First-principles data

zincblende GaN in No. 216 | HSE06+BSE | n at 589 nm including e–h interaction: 2.470 [experiment: refractive index = 2.34 (zincblende, low-frequency value)]
trigonal Al5La3O14Sn in No. 150 | G0W0+BSE | n at 589 nm including e–h interaction: 1.862
monoclinic Al2O4Sr in No. 5 | HSE06+BSE | n at 589 nm including e–h interaction: 1.766 [experiment: Al2O4Sr (P21): refractive index = 1.663 (at 589 nm, greatest principal value)]
rhombohedral AlO3Sb in No. 160 | HSE06+BSE | n at 589 nm including e–h interaction: 2.390
titanite-type AlCaFO4Si | HSE06+BSE | n at 589 nm including e–h interaction: 1.746
tetragonal AgBeNaSe4Si in No. 82 | G0W0+BSE | n at 589 nm including e–h interaction: 2.703